Simulation summary

When a C atom (in C7H8OSi; bonded to 3 H and O) of the adsorbed product of the step O-H* + O-SiPh(OMe)2* → (O)2SiPh(OMe)* + MeOH (earlier: SiPh(OMe)3 binds at O-H and loses OMe as MeOH) on amorphous SiO₂ with a surface OH density of 4.1 nm⁻² (coverage 0.69 per nm²) is calculated with r2SCAN ΔSCF on r2SCAN+rVV10 geometries (remark: not checked against measurements; one small patch, and a learned potential made the glass; the surface is metastable, as it has a lower form; the product may have lower forms), the core-level C 1s binding-energy shift (relative to C bonded to 3 H and O in gaseous SiPh(OMe)3) is 0.19 eV. We ran r2SCAN+rVV10 on Hf(NMe2)4 adsorbed on bare amorphous HfO2 (coverage 0.84 per nm², intact) (remark: not checked against measurements; one small patch, and a learned potential made the glass) and found that its adsorption energy (negative if bound) is -3.87 eV.